DFT results

HfLaSrBaO6 in No. 8 by HSEsol (remark: doubtful: the cell and its end members may not have kept one structure) → energy of mixing from Ba2LaHfO6 and Sr2LaHfO6 in the C2/m structure 3.253 meV/atom